First-principles data

Compound	Symmetry	System	Theory	Total spin population on the S atoms [electrons]	Total spin population on the Si atoms [electrons]
diamond cubic Si	Fd-3m	S on Si's site, charge +1, spin 1/2, about C3v symmetry	r2SCAN on HSE06 geometries	0.04	0.96